First-principles data

tetragonal Zr3GeO8 (I-42m), In replacing Zr (In_{Zr}) (8-fold site), 1 in 6
functional: HSE06
calculated largest energy gap near the Fermi level: 5.330 eV
calculated occupied-unoccupied gap: 0.000 eV

TaNbO5 (Pmn21), N substituting for O (next to 2 Ta), 10% N
functional: PW91
calculated largest energy gap near the Fermi level: 0.462 eV
calculated occupied-unoccupied gap: 0.000 eV